First-principles data

According to DFT (PBEsol), a (001)-oriented film of Al8FeRh2 (ca. 11 Å thick, in the ordered crystal's own setting, outermost Al sites occupied by Ga) (remark: doubtful) has an electron spin polarization in an energy window around EF of 19.59 %.
At the r2SCAN meta-GGA level, In substituting for Si (next to 4 Ir and 1 Si) in La2Ir3RhSi4 (C222) (1 in 12) shows an average DOS within approximately ±0.4 eV of the Fermi level of 0.405 states/eV per atom.
At the r2SCAN+SOC level, the (110) surface of Y3Cu2Zn4 (C2/m) (7.9 Å film) shows an average DOS within approximately ±0.2 eV of the Fermi level of 0.844 states/eV per atom.
According to HSE06 hybrid DFT, the (100) surface of SrIrBN (P4/nmm) (16.9 Å film) has an average DOS within approximately ±0.2 eV of the Fermi level of 0.264 states/eV per atom.
At the HSE06 hybrid DFT level, the (100) surface plane of Mo2V7 (No. 12) (9.0 Å thick film) shows a calculated band gap of 0.0 eV.
At the DFT-LDA level, a neutral Ti vacancy (VTi) (site 3 of 3) in MgTi5 (No. 187) (supercell size: 24 atoms) shows an average DOS within approximately ±0.4 eV of the Fermi level of 1.342 states/eV per atom.
According to r2SCAN meta-GGA, Al2GeS (No. 122) has a harmonic mean of the directional hole effective masses of 0.553 m₀.
According to MS1, Se8SnTi2Zr (No. 3) (remark: doubtful: it includes the strain energy of another functional's geometry) has a mixing energy relative to ZrSn3Se8 and ZrTi3Se8 in the P2/m structure of 22.66 meV per atom.
At the HSE06 hybrid DFT level, a (010)-oriented film of FeLiO6Pb2 (ca. 8 Å thick, in the ordered crystal's own setting, outermost Pb sites occupied by Sn) shows an electron affinity (EA) of 5.4 eV.
According to rVV10, vanadium at the Si position in CdI2-type S2Si (No. 164) (1/9 substitution) has a calculated electronic gap between occupied and empty levels of 0.000 eV.
According to HSE06 hybrid DFT, WPt2 (Immm) has an average DOS within approximately ±0.4 eV of the Fermi level of 0.407 states/eV per atom.
According to r2SCAN meta-GGA, the (101) surface plane of Ag4CoSc5 (No. 123) (9.6 Å thick film) has a WF of 3.5 eV.
At the MS-B86bl level, the (001) surface plane of CrHf2N3 (No. 139) (19.7 Å thick film) shows a net magnetic moment μ of 0.5 μB per atom.
According to DFT (PBEsol), the (100) surface plane of AgAu4Sn (No. 12) (9.6 Å thick film) (remark: doubtful) has an average DOS within approximately ±0.2 eV of the Fermi level of 0.326 states/eV per atom.
According to DFT (PBEsol), a neutral Ge vacancy (VGe) (next to 4 Ge, 5 Pd and 1 Zr) in Ge3Pd3SiZr (No. 6) (32-atom supercell, elemental reference states) has a formation enthalpy of 0.7 eV.
According to GFN1-xTB (tight binding), CGeSi (No. 1) has an average DOS within approximately ±0.4 eV of the Fermi level of 0.156 states/eV per atom.